1. chalcopyrite zinc germanium diarsenide, Rh replacing Zn (Rh_Zn), substitution level 1/8: PET-OMAD-S+D3(BJ) (machine-learned potential) substitution energy E_sub 0.88 eV
2. Sc₃Bi₂Se [C2/m, no. 12], Pb replacing Bi (Pb_Bi) (site 2 of 3), substitution level 1/12: r²SCAN substitution energy E_sub 0.41 eV
3. SiSSe [P1̄, no. 2], O replacing S (O_S), substitution level 1/12: SevenNet-l3i5+D3(BJ) (machine-learned potential) substitution energy E_sub -2.26 eV
4. Ba4Rh2Ag [I-42d], Au substituting for Ag, 1 in 4: r2SCAN+D3(BJ)+SOC (remark: doubtful: it includes the strain energy of another functional's geometry) substitution energy E_sub -1.10 eV
5. Ag₅Al₇ [Pm, no. 6], Cd replacing Ag (Cd_Ag) (site 1 of 4), substitution level 1/10: PBEsol substitution energy E_sub 0.54 eV
6. Y2ScAlN4 [C2/m], Ti substituting for Y, 1 in 8: HSE06 (remark: doubtful: it includes the strain energy of another functional's geometry) substitution energy E_sub -0.04 eV
7. Rb₄PtAs₂ [R3̄m, no. 166], Te replacing As (Te_As), substitution level 1/8: TM (remark: doubtful: it includes the strain energy of another functional's geometry) substitution energy E_sub -1.32 eV
8. TaNb₂Ru₅ [Pbam, no. 55], W replacing Ta (W_Ta), substitution level 1/4: HSE06 (remark: doubtful: it includes the strain energy of another functional's geometry) substitution energy E_sub 1.16 eV
9. Nb₅Ga₄ [P6₃/mcm, no. 193], Li replacing Ga (Li_Ga) (9-fold site), substitution level 1/16: PET-OMAD-S (machine-learned potential) substitution energy E_sub 2.12 eV
10. zinc gallium oxide [I4₁/amd, no. 141], Ag replacing Ga (Ag_Ga), substitution level 1/8: r²SCAN substitution energy E_sub 5.98 eV
11. Sc2FePt [Fm-3m], Al substituting for Fe, 1 in 8: BLYP (remark: doubtful: it includes the strain energy of another functional's geometry) substitution energy E_sub -0.57 eV
12. InGa₃N₂As₂ [R3m, no. 160], C replacing N (C_N) (next to 3 Ga and 1 In), substitution level 1/8: PBEsol (remark: doubtful) substitution energy E_sub 1.02 eV
13. K2NiF4-type C2S, Au replacing Si (Au_Si), substitution level 1/5: HSE06 substitution energy E_sub 11.69 eV
14. Sc₂In₃GaN₆ [P3m1, no. 156], Mg replacing In (Mg_In) (site 1 of 3), substitution level 1/9: r²SCAN (remark: doubtful) substitution energy E_sub -1.09 eV
15. Ti2PtNiSi2 [R3m], Ta substituting for Ti (10-fold site), 1 in 8: r²SCAN substitution energy E_sub 1.36 eV
16. A15 Nb₃Au, Mo replacing Au (Mo_Au), substitution level 1/8: PET-OMat-S (machine-learned potential) substitution energy E_sub 0.21 eV
17. In₂PAs [P4/mmm, no. 123], Sb replacing As (Sb_As), substitution level 1/8: r²SCAN substitution energy E_sub 0.61 eV
18. Zr₆CuTe₂ [P31m, no. 157], Se replacing Te (Se_Te), substitution level 1/12: r2SCAN+SOC (remark: doubtful: it includes the strain energy of another functional's geometry) substitution energy E_sub -0.51 eV
19. stannite Cu₂ZnGeTe₄, Re replacing Ge (Re_Ge), substitution level 1/5: r2SCAN+D3(BJ)-ATM substitution energy E_sub 2.30 eV
20. Na₂ScSbTe₄ [P2/m, no. 10], Ti replacing Sb (Ti_Sb), substitution level 1/4: PET-OMat-S (machine-learned potential) substitution energy E_sub -1.16 eV
21. YCuS₂ [Pnma, no. 62], As replacing S (As_S) (4-fold site), substitution level 1/16: r²SCAN substitution energy E_sub 3.05 eV
22. CaNi₂Cu₄ [I4/mmm, no. 139], Fe replacing Ni (Fe_Ni), substitution level 1/8: SevenNet-0 (machine-learned potential) substitution energy E_sub 0.36 eV
23. CsCl-type MnPd, Pb replacing Mn (Pb_Mn), substitution level 1/16: N12 (remark: doubtful: it includes the strain energy of another functional's geometry) substitution energy E_sub 0.03 eV
24. CaSn₃S₄ [Cmmm, no. 65], P replacing S (P_S) (next to 2 Ca and 4 Sn), substitution level 1/16: r²SCAN (remark: doubtful: the cells may differ in a second way, such as a distortion that only some of them made, so their differences needn't come from the stated change) substitution energy E_sub 1.37 eV
25. Hf₅Co₂Pt [Fmmm, no. 69], Cu replacing Co (Cu_Co), substitution level 1/8: r2SCAN+rVV10 (remark: doubtful: it includes the strain energy of another functional's geometry) substitution energy E_sub 0.37 eV
26. Mg₃ZnO₄ [C2/c, no. 15], Li replacing Mg (Li_Mg) (site 2 of 2), substitution level 1/12: r²SCAN substitution energy E_sub 3.32 eV
27. Sn₃Ge₂ [F222, no. 22], Si replacing Sn (Si_Sn) (site 2 of 3), substitution level 1/18: r²SCAN substitution energy E_sub 0.23 eV
28. Mg2Ga [P63/mmc], Li substituting for Mg, 1 in 36: r2SCAN+D3(BJ)-ATM (remark: doubtful) substitution energy E_sub -0.19 eV
29. gahnite (zinc aluminate), vanadium replacing Al, substitution level 1/8: HSE06 substitution energy E_sub 1.14 eV
30. β1-Cu₃Al [Fm3̄m, no. 225], Mn replacing Al (Mn_Al), substitution level 1/8: r2SCAN+rVV10 (remark: doubtful) substitution energy E_sub 0.76 eV
31. vacancy-ordered double perovskite rubidium hexachloroplatinate(IV), Cs replacing Rb (Cs_Rb), substitution level 1/8: PBEsol substitution energy E_sub -0.15 eV
32. La₂Ru₂CGe₂ [C2/m, no. 12], S replacing C (S_C), substitution level 1/4: rev-vdW-DF2 (remark: doubtful: it includes the strain energy of another functional's geometry) substitution energy E_sub -1.68 eV